First-principles data

1. CrB-type molybdenum monoboride: AM05 calculated band gap 0.00 eV; vs measured: band gap 0 eV (β, metallic, no gap)